Simulation summary

| Compound | Space group | System | Functional | Remark | Defect formation energy [eV] |
|---|---|---|---|---|---|
| Y2Pt3ZnGa4 | P-4m2, tetragonal | point defect Vac(Ga)^0 (site 3 of 3), 30-atom supercell, referenced to the pure elements | r²SCAN+SOC | doubtful: it includes the strain energy of another functional's geometry | 1.74 |
| SnSi8C | Cm, monoclinic | point defect Vac(Si)^0 (site 1 of 8), 30-atom supercell, referenced to the pure elements | PET-MAD-S 1.6 (machine-learned potential) | - | 1.18 |
| Ca6Zn5Ga | Cmmm, orthorhombic | point defect Vac(Zn)^0 (site 1 of 3), 36-atom supercell, referenced to the pure elements | MACE-MPA-0 (machine-learned potential) | - | 0.68 |
| Ca4Mg3H14 | P-62m | neutral Ca-on-Mg antisite, 63-atom cell, from the pure elements | PBEsol+D3(BJ) | doubtful: it includes the strain energy of another functional's geometry | -0.58 |
| SrNi3Si2 | P63/mmc, hexagonal | point defect Vac(Ni)^0 (7-fold site), 36-atom supercell, referenced to the pure elements | DFT-PBEsol | - | 1.38 |
| Sr5Bi3O | Fmmm, orthorhombic | point defect Sr(Bi)^0 (site 1 of 3), 36-atom supercell, referenced to the pure elements | PET-OMat-S (machine-learned potential) | - | 3.07 |
| MgZn7O8 | Cm | neutral Zn vacancy (site 5 of 7), 32-atom cell, from the pure elements | r²SCAN+rVV10 | - | 6.19 |
| La2Pt3InGe4 | P-4m2, tetragonal | point defect Ge(Pt)^0 (5-fold site), 30-atom supercell, referenced to the pure elements | DFT-r2SCAN | - | 2.12 |
| Rb2GeAs2 | Ibam, orthorhombic | point defect Vac(As)^0, 30-atom supercell, referenced to the pure elements | AM05 | doubtful: it includes the strain energy of another functional's geometry | 1.49 |
| Al6As5Sb | R3, rhombohedral | point defect Sb(As)^0 (site 3 of 3), 48-atom supercell, referenced to the pure elements | DFT (LDA) | doubtful: it includes the strain energy of another functional's geometry | 0.69 |
| LaFeCoB2 | I-4m2, tetragonal | point defect Vac(La)^0, 25-atom supercell, referenced to the pure elements | r²SCAN+rVV10 | - | 4.14 |
| Na3Ca3InP4 | P63mc | neutral Ca vacancy, 44-atom cell, from the pure elements | MACE-MPA-0 (machine-learned potential) | - | 2.77 |
| Sn3Si7 | Imm2 | neutral Sn vacancy (site 2 of 3), 30-atom cell, Sn-rich | SevenNet-l3i5 (machine-learned potential) | - | 0.87 |
| Pd6CuBi | P4/mmm, tetragonal | point defect Pd(Bi)^0, 32-atom supercell, referenced to the pure elements | DFT-PBEsol | - | 0.96 |
| silver antimony telluride | P-3m1, trigonal | point defect Ag(Sb)^0 (site 2 of 2), 36-atom supercell, referenced to the pure elements | MACE-MPA-0 (machine-learned potential) | - | -0.26 |
| NbSi4C5 | P3m1, trigonal | point defect Li(i)^0, 70-atom supercell, referenced to the pure elements | MACE-MPA-0 (machine-learned potential) | - | 0.95 |
| 2H-CrS2 | P63/mmc | neutral S interstitial, 24-atom cell, Cr-rich | PET-OMat-S (machine-learned potential) | doubtful: it includes the strain energy of another functional's geometry | 3.18 |
| Ti3MoAl2 | P-3m1, trigonal | point defect Mo(Al)^0, 54-atom supercell, referenced to the pure elements | DFT-r2SCAN | - | 0.48 |
| ScAl5N6 | P31m, trigonal | point defect Vac(Al)^0 (site 2 of 2), 36-atom supercell, referenced to the pure elements | DFT-PBEsol | - | 9.72 |
| Ti3Ta4SiC4 | P3m1, trigonal | point defect Si(C)^0 (site 2 of 4), 48-atom supercell, referenced to the pure elements | DFT-HSE06 | doubtful: it includes the strain energy of another functional's geometry | 4.06 |
| LiFeO3 | R-3, rhombohedral | point defect Li(Fe)^0, 40-atom supercell, referenced to the pure elements | DFT-PBEsol | - | 4.80 |
| GeSi3C3Sn | Pm, monoclinic | point defect Vac(Ge)^0, 32-atom supercell, referenced to the pure elements | DFT-HSE06 | doubtful: it includes the strain energy of another functional's geometry | 1.45 |
| H2HgNCl | Pmma | neutral H interstitial, 40-atom cell, from the pure elements | PET-OMat-S+D3(BJ) (machine-learned potential) | - | -0.26 |
| Sr6AgIn | C2/m, monoclinic | point defect Vac(Ag)^0, 32-atom supercell, referenced to the pure elements | r²SCAN+SOC | doubtful: it includes the strain energy of another functional's geometry | 0.56 |